Simulation summary

formula	symmetry	case	functional	remark	result
a single P adatom on bare WC(0001), ending in W	-	-	r²SCAN+rVV10	-	d(ad–W), shortest, most stable site 2.44 Å; vertical distance above the outermost atom of the clean surface, at the minimum-energy site 1.76 Å; Bader charge in the most favourable adsorption site -0.81 e; adatom spin moment magnitude (Hirshfeld) at the preferred adsorption site 0.00 Bohr magnetons
NO* → N* + O* on Al-terminated NiAl(100)	-	-	r²SCAN+rVV10//rev-vdW-DF2	not checked against measurements	ΔrE for separately adsorbed species -2.88 eV
AlN	-	Mn_Al, charge +1, spin 3/2, about Cs symmetry, nucleus: Al with 4 N at 1.87 to 1.89 Å, 3.16 Å from the atom with the most spin, mean of 2 alike	DD-PBE0 on HSE06 geometries	-	e²qQ/h of ²⁷Al -2.48 MHz; net spin within the atom's Voronoi cell 0.013 electrons
Mo(110), with half a layer of O in threefold hollows (2×1)	-	C atom (in C3H8N; bonded to 3 H and N) of reacted Zr(NEtMe)4 (split into C9H24N3Zr (on Mo and O) and C3H8N (on Mo)), coverage 0.55 per nm²	RPBE ΔSCF on r²SCAN+rVV10 geometries	its lab check passed, but had no case like this; other products may be lower	BE(C 1s) relative to the Fermi edge with single-line experimental calibration 284.96 eV
gas-phase ion-pair formation e⁻ + BCpMe2 → BCpMe⁺ + CH3⁻ + e⁻	-	-	PBE0-D3(BJ)//ωB97X-D3(BJ)	not checked against measurements	0 K thermochemical limit for the reaction 8.45 eV
tungstenite (WS2)	P63/mmc, no. 194	(C_S + C_S) complex, 2H polytype, at the measured lattice, charge 0, D3h symmetry, local vibrational mode: the 2nd highest of 5, shared by the defect's C and C	DFT-PBEsol	-	vibrational frequency in the harmonic approximation 694 cm^-1
gaseous BCl(NH2)2	-	-	ωB97X-D3(BJ)	-	μ_tot 2.82 D
amorphous In-Ga-Zn oxide (In:Ga:Zn = 1:3:6)	-	In atom (bonded to 5 O; 3.57 Å from the defect) at an O vacancy holding one H (charge -1; as H on metal; the missing O was bonded to 3 In and 1 Zn; nearest metals In at 2.1 Å, Zn at 2.3 Å, In at 2.4 Å, In at 2.4 Å and In at 3.1 Å)	DFT (r2SCAN)	such values missed their lab check, which had only other elements; a learned potential made the glass; it may ionize in a larger cell; metals trap two of the electrons, and in HSE06 such forms are almost never as stable as charge +1	¹¹⁵In quadrupole coupling C_Q (eQV_zz/h) -142 MHz; quadrupolar asymmetry 0.77